Calculated properties

[transition-state theory on optB88-vdW//r2SCAN+rVV10] clean (0001) surface of cobalt, reaction [C2H3O2]* + MoCl5 → Cl* + [C2H3O2]MoCl4* at a full inhibitor layer of acetic acid (bound by AcOH → C2H3O2* + ½ H2; 6.8 per nm²), less one molecule per cell,, 1.47 nm² supercell, gas pressure 10 Pa (remark: not checked against measurements; from a constrained structure, not a true saddle; the adsorbed precursor is ionized, so this holds only at about one per cell; the rate leaves out the wait in a deeper state, so may be far too fast; the top may be a constrained point on the way into the layer; with estimated vibrations): lg(k/s⁻¹) for the reaction starting from the adsorbed state, 400 °C = 10.4
[r2SCAN on r2SCAN+rVV10 geometries] hydroxylated monoclinic HfO2 (-111) facet with 2.3 terminal OH and 2.3 μ-OH groups per nm², surface O atom (bonded to 3 Hf, and to Hf of the adsorbate; 1.1 Å below the adsorbate-free surface's top heavy atom) beside intact adsorbed Hf(NMe2)4, adsorbate coverage of 0.76 per nm² (remark: at best metastable, as a reacted form is lower): ground-state partial charge on O from Bader analysis = -1.36 e, final-state partial charge on O from Bader analysis, including the charge of the core hole = -0.83 e
[r2SCAN meta-GGA] amorphous In-Zn oxide (In:Zn = 1:3), Zn atom (bonded to 4 O; 3.88 Å from the defect) at an O vacancy holding one H (charge -1; as H on metal; the missing O was bonded to 4 Zn; nearest metals Zn at 1.3 Å, Zn at 1.7 Å, Zn at 1.7 Å, Zn at 2.8 Å and In at 3.3 Å) (remark: such values missed their lab check; a learned potential made the glass; it may ionize in a larger cell; metals trap two of the electrons, and in HSE06 such forms are almost never as stable as charge +1; includes a lasting rearrangement of the glass): nuclear quadrupole coupling constant C_Q of ⁶⁷Zn = 19.0 MHz, EFG asymmetry parameter η = 0.47
[r2SCAN meta-GGA] diffusion of the Ir vacancy along the coincidence interface of IrAl(110) with Ta-terminated WC-type TaN(0001), lattices matched 9:16 by surface cells, in-plane rotation 5.9°, TaN lattice strained to fit by -0.4% and -4.2% (remark: this method missed its lab check; an idealized interface): migration activation energy Ea,m parallel to [001] = 3.72 eV, migration activation energy Ea,m parallel to [1-10] = 3.72 eV, excess migration barrier over bulk for the easiest direction = -1.05 eV, migration barrier in the easiest direction minus the bulk's, plus the segregation energy = -0.16 eV
[r2SCAN + Kubo-Greenwood on PBEsol geometries] NiSi2 (Fm-3m), random distribution of interstitial nitrogen, c = 12.1/100 per lattice site, no phonons, direction-averaged (remark: not checked against measurements; not fully relaxed): residual electrical resistivity = 242 uOhm cm, residual resistivity per unit defect concentration = 20 μΩ cm per % of sites
[r2SCAN+rVV10] OSG (SiCOH) with two methyl groups per three Si atoms (modeled as Si27C18O45H54), one Cl2 molecule, transition-state structure in one cell's limiting constriction, whose centre lies 1.57 Å from the nearest atom of the undistorted network, shortest contact 2.40 Å from guest Cl to host H (remark: the glass is a bond-switching model; for the intact gas, which may also react with the glass): harmonic wavenumber ν̃ of the highest-frequency guest mode in a rigid glass matrix = 530 cm^-1, rigid-host harmonic frequency ω of guest mode 2 (in descending order of frequency) = 180 cm^-1, harmonic vibrational frequency of the guest's 3rd highest mode with the glass atoms frozen = 110 cm^-1, harmonic vibrational frequency of the guest's 4th highest mode with the glass atoms frozen = 110 cm^-1, harmonic vibrational frequency of the guest's 5th highest mode with the glass atoms frozen = 80 cm^-1
[r2SCAN meta-GGA] low-density amorphous InGaZnO4 (4.75 g/cm³), O atom (bonded to 1 Ga and 2 Zn; 2.74 Å from the defect) at an O vacancy (charge +2; the missing O was bonded to 1 In, 1 Ga and 1 Zn; nearest metals Zn at 2.0 Å, In at 2.3 Å, Ga at 2.9 Å, Zn at 3.2 Å and Ga at 3.3 Å) (remark: not checked against measurements; a learned potential made the glass; without the cell's charged background, about 0.2 eV higher per unit of positive charge; with the core hole its sign may differ): initial-state contribution to the O 1s binding energy shift from the average over O atoms in the defect-free film = 0.88 eV, initial-state O 1s core-level shift (CLS) from the same atom's binding energy in the pristine structure = 0.30 eV
[ωB97M-V//r2SCAN+rVV10] amorphous SiO2 with 4.1 OH/nm², reaction C5H9O2* + H* → tBuCOOH at a full inhibitor layer of pivalic acid (bound by tBuCOOH + OH* → C5H9O2* + H2O; 2.8 per nm²), slab cell with a surface area of 1.45 nm² (remark: r2SCAN+rVV10 missed its lab check on layers' densities and losses; one patch of a glass that a learned potential made; the slab has a lower form): reaction energy to the adsorbed products = 1.19 eV, ΔEr (gaseous product desorbed) = 2.05 eV, desorption energy of the gaseous by-product = 0.86 eV